First-principles data

rutile SnO2 (space group P42/mnm), Sn-site Ga (Ga_Sn), charge 0, spin 1/2, about C2v symmetry, nucleus: Sn with 6 O at 2.05 to 2.09 Å, 3.72 Å from the atom with the most spin, mean of 2 alike by r2SCAN on HSE06 geometries (remark: the isotropic part lacks core polarization) => isotropic component of the tin-119 hyperfine tensor 35.0 MHz, ¹¹⁹Sn dipolar hyperfine coupling T (A∥ = a_iso + 2T) -0.38 MHz
ZnGaInO4 (space group P2/m), O–Sn defect pair (O_i–Sn_Ga), Ga and Zn ordered in rows, charge 0, spin 1/2, about C1 symmetry, nucleus: Sn with 6 O at 2.00 to 2.21 Å, part of the defect, 3.9 Å from the atom with the most spin by hybrid DFT (HSE06) (remark: this charge is never the stable one; the isotropic part lacks core polarization) => isotropic component of the tin-119 hyperfine tensor 126 MHz, ¹¹⁹Sn dipolar hyperfine coupling T (A∥ = a_iso + 2T) -4.48 MHz